First-principles data

According to r2SCAN+rVV10, BaGeS3 (P2_1/c) has a Pugh's ductility index (B/G) of 1.94, a longitudinal sound velocity of 3.72 km/s, a transverse wave speed cT of 2.06 km/s, a Debye velocity of 2.29 km/s, a ΘD of 229 K and a minimum lattice thermal conductivity of 0.49 W m-1 K-1. At the r2SCAN+rVV10 level, BiLa3 (Pm-3m) (remark: metallic, and in good metals electrons carry most of the heat) shows a Pugh's ductility index (B/G) of 1.97, a longitudinal sound velocity of 3.12 km/s, a transverse wave speed cT of 1.72 km/s, a Debye velocity of 1.92 km/s, a ΘD of 180 K and a minimum lattice thermal conductivity of 0.36 W m-1 K-1. At the r²SCAN level, NiCo6P4 (P-6m2) (remark: metallic, and in good metals electrons carry most of the heat) shows a Pugh's ductility index (B/G) of 2.41, a longitudinal sound velocity of 6.92 km/s, a transverse wave speed cT of 3.57 km/s, a Debye velocity of 4.00 km/s, a ΘD of 540 K and a minimum lattice thermal conductivity of 1.6 W m-1 K-1. At the r²SCAN level, ZnIr5Ta4 (P4/mmm) (remark: metallic, and in good metals electrons carry most of the heat) shows a Pugh's ductility index (B/G) of 2.67, a longitudinal sound velocity of 4.65 km/s, a transverse wave speed cT of 2.33 km/s, a Debye velocity of 2.61 km/s, a ΘD of 312 K and a minimum lattice thermal conductivity of 0.84 W m-1 K-1. According to r2SCAN+rVV10, C19H16N2OS (P1) has a Pugh's ductility index (B/G) of 2.78, a longitudinal sound velocity of 3.52 km/s, a transverse wave speed cT of 1.73 km/s, a Debye velocity of 1.94 km/s, a ΘD of 273 K and a minimum lattice thermal conductivity of 0.86 W m-1 K-1. At the r²SCAN level, CoUGe (P6_3/mmc) (remark: metallic, and in good metals electrons carry most of the heat) shows a Pugh's ductility index (B/G) of 2.10, a longitudinal sound velocity of 3.94 km/s, a transverse wave speed cT of 2.13 km/s, a Debye velocity of 2.38 km/s, a ΘD of 270 K and a minimum lattice thermal conductivity of 0.66 W m-1 K-1. According to r2SCAN+rVV10, ZnMgTe2 (Pna2_1) has a Pugh's ductility index (B/G) of 2.60, a longitudinal sound velocity of 3.80 km/s, a transverse wave speed cT of 1.92 km/s, a Debye velocity of 2.15 km/s, a ΘD of 204 K and a minimum lattice thermal conductivity of 0.43 W m-1 K-1. At the r²SCAN level, Ga2RhNb (P4/mmm) (remark: metallic, and in good metals electrons carry most of the heat) shows a Pugh's ductility index (B/G) of 2.47, a longitudinal sound velocity of 5.48 km/s, a transverse wave speed cT of 2.81 km/s, a Debye velocity of 3.15 km/s, a ΘD of 381 K and a minimum lattice thermal conductivity of 1.0 W m-1 K-1. At the r²SCAN level, MnSc2Si2 (P4/mbm) (remark: metallic, and in good metals electrons carry most of the heat) shows a Pugh's ductility index (B/G) of 1.20, a longitudinal sound velocity of 7.27 km/s, a transverse wave speed cT of 4.57 km/s, a Debye velocity of 5.03 km/s, a ΘD of 580 K and a minimum lattice thermal conductivity of 1.4 W m-1 K-1. At the r²SCAN level, Zr6FeCo (Amm2) (remark: metallic, and in good metals electrons carry most of the heat) shows a Pugh's ductility index (B/G) of 2.79, a longitudinal sound velocity of 4.64 km/s, a transverse wave speed cT of 2.28 km/s, a Debye velocity of 2.57 km/s, a ΘD of 281 K and a minimum lattice thermal conductivity of 0.69 W m-1 K-1. According to r²SCAN, MgMnTiS4 (Imma) (remark: metallic, and in good metals electrons carry most of the heat) has a Pugh's ductility index (B/G) of 3.03, a longitudinal sound velocity of 5.91 km/s, a transverse wave speed cT of 2.83 km/s, a Debye velocity of 3.19 km/s, a ΘD of 349 K and a minimum lattice thermal conductivity of 0.87 W m-1 K-1. According to r²SCAN, Cu2YSr2TlO7 (P4/mmm) has a Pugh's ductility index (B/G) of 1.95, a longitudinal sound velocity of 5.69 km/s, a transverse wave speed cT of 3.14 km/s, a Debye velocity of 3.50 km/s, a ΘD of 440 K and a minimum lattice thermal conductivity of 1.2 W m-1 K-1.